First-principles data

## tetragonal Ba2Nb5O9(001) on top of body-centered cubic W(100)
r2SCAN+rVV10 results
work of separation: 2.70 J/m²
shortest distance across: 2.10 Å
contact potential: -1.14 eV

## monoclinic As2Te3(100) on top of tetragonal PbTiO3(100)
r2SCAN+rVV10 results
work of separation: 0.285 J/m²
shortest distance across: 2.92 Å
interface dipole: -0.349 eV

## orthorhombic TiSi(001) on top of hexagonal CuS(0001)
r2SCAN+rVV10 results
work of separation: 2.48 J/m²
shortest distance across: 2.25 Å
contact potential: -1.63 eV

## Ag(001)/N-terminated ε-Fe2N-structured Ta2N(−12−11)
r2SCAN+rVV10 results
work of separation: 2.21 J/m²
work of adhesion (at most twice the metal's surface energy): 2.21 J/m²
contact angle: 44.7 degrees
spacing: 1.52 Å